Calculated properties

compound & case & theory & remark & result \\
\hline
CH$_{2}$CCH* → CHCCH* + H* on the Al-terminated RuAl(100) surface & - & harmonic transition-state theory on rev-vdW-DF2 & this method missed its lab check on barriers & log10 of the forward rate constant in s⁻¹ at 200 °C -0.9; log10 of the forward rate constant in s⁻¹ at 300 °C 1.6; log10 of the forward rate constant in s⁻¹ at 400 °C 3.3; log10 of the site-normalized backward rate constant in s⁻¹ at unit coverages, 300 °C 4.7 \\
*SiHCl$_{3}$ → *SiHCl$_{2}$ + *Cl over Rh(211) & - & harmonic transition-state theory on rev-vdW-DF2 & this method missed its lab check on barriers; it probably has a faster way to split; the saddle is mainly another motion than the bond's breaking; further bonds break past the saddle & log10 of the forward rate constant in s⁻¹ at 200 °C 12.5; log10 of the forward rate constant in s⁻¹ at 300 °C 12.6; log10 of the forward rate constant in s⁻¹ at 400 °C 12.6; log10 of the site-normalized backward rate constant in s⁻¹ at unit coverages, 300 °C -4.2; log10 of the probability of reaction per surface impingement from the gas at 300 °C 0.0 \\
elementary step MoO(NH)Cl$_{3}$* + H* → MoO(NH)Cl$_{2}$* + HCl* on β-Mo$_{2}$N(001) with mixed Mo/N termination & - & harmonic transition-state theory on r2SCAN+rVV10//rev-vdW-DF2 & the same calculation in rev-vdW-DF2 missed its lab check on barriers; a much lower path may exist; only an estimate, as no saddle converged & log10 of the site-normalized forward rate constant in s⁻¹ at unit coverages, 200 °C -6.4; log10 of the site-normalized forward rate constant in s⁻¹ at unit coverages, 300 °C -2.9; log10 of the site-normalized forward rate constant in s⁻¹ at unit coverages, 400 °C -0.4 \\
the reaction Al(C2H5)2F* → Al(C2H5)2* + F* on Al/Rh-terminated RhAl(110) & - & harmonic transition-state theory on RPBE//rev-vdW-DF2 & - & log10 of the forward rate constant in s⁻¹ at 200 °C 7.3; log10 of the forward rate constant in s⁻¹ at 300 °C 8.6; log10 of the forward rate constant in s⁻¹ at 400 °C 9.6; log10 of the site-normalized backward rate constant in s⁻¹ at unit coverages, 300 °C 13.1; log10 of the probability of reaction per surface impingement from the gas at 300 °C -5.3 \\
reaction Ru(MeCp)* + O* → Ru(cyclo[C(CH2)CHCHCHCH])* + OH* on Ru(0001) & - & harmonic transition-state theory on rev-vdW-DF2 & this method missed its lab check on barriers; no saddle was found on the path & log10 of the site-normalized forward rate constant in s⁻¹ at unit coverages, 200 °C -2.7; log10 of the site-normalized forward rate constant in s⁻¹ at unit coverages, 300 °C 0.1; log10 of the site-normalized forward rate constant in s⁻¹ at unit coverages, 400 °C 2.1; log10 of the site-normalized backward rate constant in s⁻¹ at unit coverages, 300 °C 6.1 \\
the reaction HN(CH3)2* → N(CH3)2* + H* on Cu(111) & - & harmonic transition-state theory on optB88-vdW//rev-vdW-DF2 & the same calculation in rev-vdW-DF2 missed its lab check on barriers & log10 of the forward rate constant in s⁻¹ at 200 °C -1.4; log10 of the forward rate constant in s⁻¹ at 300 °C 1.2; log10 of the forward rate constant in s⁻¹ at 400 °C 3.1; log10 of the site-normalized backward rate constant in s⁻¹ at unit coverages, 300 °C 6.9; log10 of the probability of reaction per surface impingement from the gas at 300 °C -8.0 \\
cyclo[CH$_{2}$CH$_{2}$CH$_{2}$CH$_{2}$CH$_{2}$CH]_ads → cyclo[CH$_{2}$CH$_{2}$CH$_{2}$CH$_{2}$CHCH]_ads + H_ads at the iridium (111) surface & - & harmonic transition-state theory on RPBE//rev-vdW-DF2 & - & log10 of the forward rate constant in s⁻¹ at 200 °C 8.4; log10 of the forward rate constant in s⁻¹ at 300 °C 9.3; log10 of the forward rate constant in s⁻¹ at 400 °C 9.9; log10 of the site-normalized backward rate constant in s⁻¹ at unit coverages, 300 °C 7.9 \\
reaction of adsorbed Cp with adsorbed atomic O to form adsorbed cyclo[CCHCHCHCH] and adsorbed OH on Mo(110) & - & harmonic transition-state theory on rev-vdW-DF2 & this method missed its lab check on barriers & log10 of the site-normalized forward rate constant in s⁻¹ at unit coverages, 200 °C -2.2; log10 of the site-normalized forward rate constant in s⁻¹ at unit coverages, 300 °C 0.4; log10 of the site-normalized forward rate constant in s⁻¹ at unit coverages, 400 °C 2.3; log10 of the site-normalized backward rate constant in s⁻¹ at unit coverages, 300 °C 7.5 \\
the reaction SiH2I2* → SiHI2* + H* on Si-terminated C49-TiSi2(021) (axes a < c < b) & - & harmonic transition-state theory on r2SCAN+rVV10//rev-vdW-DF2 & the same calculation in rev-vdW-DF2 missed its lab check on barriers; it probably has a faster way to split; the saddle is mainly another motion than the bond's breaking; further bonds break past the saddle & log10 of the forward rate constant in s⁻¹ at 200 °C 10.5; log10 of the forward rate constant in s⁻¹ at 300 °C 10.8; log10 of the forward rate constant in s⁻¹ at 400 °C 11.0; log10 of the probability of reaction per surface impingement from the gas at 300 °C -2.1 \\
reaction Ta(N(CH3)2)3(NH)* → Ta(HN(CH3)2)(N(CH3)2)2N* on N-terminated ε-TaN(10-11) & - & harmonic transition-state theory on RPBE//rev-vdW-DF2 & - & log10 of the forward rate constant in s⁻¹ at 200 °C 0.5; log10 of the forward rate constant in s⁻¹ at 300 °C 2.7; log10 of the forward rate constant in s⁻¹ at 400 °C 4.3; 300 °C reverse rate constant, log10(k/s⁻¹) 4.1 \\
CH$_{3}$CH* dissociation to CH$_{2}$CH* + H* on Si-terminated PtSi(011) (cell axes ordered b < a < c) & - & harmonic transition-state theory on rev-vdW-DF2 & this method missed its lab check on barriers & log10 of the forward rate constant in s⁻¹ at 200 °C 9.9; log10 of the forward rate constant in s⁻¹ at 300 °C 10.4; log10 of the forward rate constant in s⁻¹ at 400 °C 10.8; log10 of the site-normalized backward rate constant in s⁻¹ at unit coverages, 300 °C 4.5 \\
decomposition of SiHF$_{3}$* into SiHF$_{2}$* and F* over Ni/Si-terminated NiSi(010) (lattice constants ordered b < a < c) & - & harmonic transition-state theory on rev-vdW-DF2 & this method missed its lab check on barriers; the saddle has no imaginary mode on a rigid slab & log10 of the forward rate constant in s⁻¹ at 200 °C 10.1; log10 of the forward rate constant in s⁻¹ at 300 °C 10.4; log10 of the forward rate constant in s⁻¹ at 400 °C 10.7; log10 of the site-normalized backward rate constant in s⁻¹ at unit coverages, 300 °C 5.6; log10 of the probability of reaction per surface impingement from the gas at 300 °C -2.3 \\
elementary step SiH$_{4}$(ads) + I(ads) → SiH$_{3}$(ads) + HI(ads) on the Si-terminated (10$\bar{1}$2) surface of TaSi$_{2}$ & - & harmonic transition-state theory on r2SCAN+rVV10//rev-vdW-DF2 & the same calculation in rev-vdW-DF2 missed its lab check on barriers; the surface itself rearranges; the barrier may be far too high, as the path may not begin at the reactant's lowest pose & log10 of the site-normalized forward rate constant in s⁻¹ at unit coverages, 200 °C -3.8; log10 of the site-normalized forward rate constant in s⁻¹ at unit coverages, 300 °C -0.7; log10 of the site-normalized forward rate constant in s⁻¹ at unit coverages, 400 °C 1.6 \\
Ir(CH$_{2}$CHCH$_{2}$)(CO)$_{3}$* + H* → Ir(CO)$_{3}$* + CH$_{3}$CHCH$_{2}$* step on the (110) surface of IrAl with mixed Al/Ir termination & - & harmonic transition-state theory on r2SCAN+rVV10//rev-vdW-DF2 & the same calculation in rev-vdW-DF2 missed its lab check on barriers; only an estimate, as no saddle converged & log10 of the site-normalized forward rate constant in s⁻¹ at unit coverages, 200 °C 4.8; log10 of the site-normalized forward rate constant in s⁻¹ at unit coverages, 300 °C 6.3; log10 of the site-normalized forward rate constant in s⁻¹ at unit coverages, 400 °C 7.4; log10 of the site-normalized backward rate constant in s⁻¹ at unit coverages, 300 °C 4.9 \\
elementary step *SiCl$_{3}$OC(CH$_{3}$)(CHC(CH$_{3}$)(O)) → *acac + *SiCl$_{3}$ over IrSi(011) (Si-terminated, cell with b < a < c) & acac: acetylacetonate & harmonic transition-state theory on RPBE//rev-vdW-DF2 & a lower, chelated state may have been missed & log10 of the forward rate constant in s⁻¹ at 200 °C -6.9; log10 of the forward rate constant in s⁻¹ at 300 °C -3.3; log10 of the forward rate constant in s⁻¹ at 400 °C -0.7 \\
formation of cyclo[CH(Si)CHCHCHCH]* and Cl* from cyclo[CH(SiCl)CHCHCHCH]* on the CoSi(100) facet with Co/Si termination & - & harmonic transition-state theory on RPBE//rev-vdW-DF2 & the saddle has no imaginary mode on a rigid slab; the saddle is mainly another motion than the bond's breaking & log10 of the forward rate constant in s⁻¹ at 200 °C 8.4; log10 of the forward rate constant in s⁻¹ at 300 °C 9.2; log10 of the forward rate constant in s⁻¹ at 400 °C 9.8; log10 of the site-normalized backward rate constant in s⁻¹ at unit coverages, 300 °C 12.4 \\
the reaction TiBr4* + SiH3* → TiBr3* + SiH3Br* on Si-terminated TiSi(210) (axes b < c < a) & - & harmonic transition-state theory on r2SCAN+rVV10//rev-vdW-DF2 & the same calculation in rev-vdW-DF2 missed its lab check on barriers; a lower minimum lies just before the saddle & log10 of the site-normalized forward rate constant in s⁻¹ at unit coverages, 200 °C 3.9; log10 of the site-normalized forward rate constant in s⁻¹ at unit coverages, 300 °C 5.5; log10 of the site-normalized forward rate constant in s⁻¹ at unit coverages, 400 °C 6.6 \\
CH$_{3}$CHNCH$_{3}$* dissociation to CH$_{3}$CNCH$_{3}$* + H* on Si-terminated RhSi(011), a MnP-type structure indexed with b < a < c & - & harmonic transition-state theory on optB88-vdW//rev-vdW-DF2 & the same calculation in rev-vdW-DF2 missed its lab check on barriers & log10 of the forward rate constant in s⁻¹ at 200 °C 4.7; log10 of the forward rate constant in s⁻¹ at 300 °C 6.0; log10 of the forward rate constant in s⁻¹ at 400 °C 6.9; log10 of the site-normalized backward rate constant in s⁻¹ at unit coverages, 300 °C 5.7; log10 of the probability of reaction per surface impingement from the gas at 300 °C 0.0 \\
reaction Ni(CH2CHCH2)(Cp)* + H* → Ni(Cp)* + CH3CHCH2* on Ni(111) & - & harmonic transition-state theory on RPBE//rev-vdW-DF2 & the path may rise further; a much lower path may exist; only an estimate, as no saddle converged & log10 of the site-normalized forward rate constant in s⁻¹ at unit coverages, 200 °C 1.2; log10 of the site-normalized forward rate constant in s⁻¹ at unit coverages, 300 °C 3.2; log10 of the site-normalized forward rate constant in s⁻¹ at unit coverages, 400 °C 4.6; log10 of the site-normalized backward rate constant in s⁻¹ at unit coverages, 300 °C -8.4 \\
H transfer from adsorbed cyclo[CH$_{2}$CH$_{2}$CH$_{2}$CHCH] to the Si-terminated tetragonal MoSi$_{2}$(112) surface to form adsorbed cyclo[CH$_{2}$CH$_{2}$CHCHCH] & - & harmonic transition-state theory on rev-vdW-DF2 & this method missed its lab check on barriers & log10 of the forward rate constant in s⁻¹ at 200 °C 6.1; log10 of the forward rate constant in s⁻¹ at 300 °C 7.4; log10 of the forward rate constant in s⁻¹ at 400 °C 8.4; log10 of the probability of reaction per surface impingement from the gas at 300 °C -0.1 \\
the reaction HF* → F* + H* on Si-terminated CoSi2(111) & - & harmonic transition-state theory on r2SCAN+rVV10//rev-vdW-DF2 & the same calculation in rev-vdW-DF2 missed its lab check on barriers & log10 of the forward rate constant in s⁻¹ at 200 °C 10.0; log10 of the forward rate constant in s⁻¹ at 300 °C 10.3; log10 of the forward rate constant in s⁻¹ at 400 °C 10.5; log10 of the site-normalized backward rate constant in s⁻¹ at unit coverages, 300 °C -1.7; log10 of the probability of reaction per surface impingement from the gas at 300 °C -1.7 \\
dissociation of adsorbed CH$_{2}$C into adsorbed CHC and an adsorbed H atom on Al-terminated γ-TiAl(110) & - & harmonic transition-state theory on RPBE//rev-vdW-DF2 & - & log10 of the forward rate constant in s⁻¹ at 200 °C 5.7; log10 of the forward rate constant in s⁻¹ at 300 °C 6.9; log10 of the forward rate constant in s⁻¹ at 400 °C 7.7; log10 of the site-normalized backward rate constant in s⁻¹ at unit coverages, 300 °C 4.1 \\
scission of surface-bound CH$_{2}$NH$_{2}$ into surface-bound CH$_{2}$ and NH$_{2}$ on the Al/Co termination of CoAl(110) & - & harmonic transition-state theory on r2SCAN+rVV10//rev-vdW-DF2 & the same calculation in rev-vdW-DF2 missed its lab check on barriers; the slab's lower magnetic state isn't used & log10 of the forward rate constant in s⁻¹ at 200 °C 7.0; log10 of the forward rate constant in s⁻¹ at 300 °C 8.2; log10 of the forward rate constant in s⁻¹ at 400 °C 9.1; log10 of the site-normalized backward rate constant in s⁻¹ at unit coverages, 300 °C 2.1 \\
elementary step MoOCl$_{4}$(ads) + H(ads) → MoOCl$_{3}$(ads) + HCl(ads) on the Si-terminated (110) surface of Mo$_{3}$Si & - & harmonic transition-state theory on rev-vdW-DF2 & this method missed its lab check on barriers; the saddle is only one stage's, and another may be higher; DFT didn't follow the whole path & log10 of the site-normalized forward rate constant in s⁻¹ at unit coverages, 200 °C 4.1; log10 of the site-normalized forward rate constant in s⁻¹ at unit coverages, 300 °C 5.9; log10 of the site-normalized forward rate constant in s⁻¹ at unit coverages, 400 °C 7.1; log10 of the site-normalized backward rate constant in s⁻¹ at unit coverages, 300 °C 8.1 \\